DFT results

PBEsol on HSE06 geometries predicts that Ta$_{\mathrm{Al}}$ in alpha-aluminum oxide [R-3c] (charge -3, spin 1/2, about C1 symmetry, nucleus: Al with 6 O at 1.72 to 2.02 Å, 3.5 Å from the atom with the most spin) (remark: this charge is never the stable one) has a ²⁷Al nuclear quadrupole coupling constant (NQCC) of -10.0 MHz and a N↑ − N↓ in the atom's Voronoi cell of 0.002 electrons.
r2SCAN on HSE06 geometries predicts that a nearest-neighbor V$_{\mathrm{N}}$–Sc$_{\mathrm{Al}}$ pair in 2H-aluminum nitride (charge -1, spin 1, about Cs symmetry, nucleus: Al with 3 N at 1.92 to 1.94 Å, 2.87 Å from the atom with the most spin, mean of 2 alike) has a ²⁷Al nuclear quadrupole coupling constant (NQCC) of -3.34 MHz and a N↑ − N↓ in the atom's Voronoi cell of 0.238 electrons.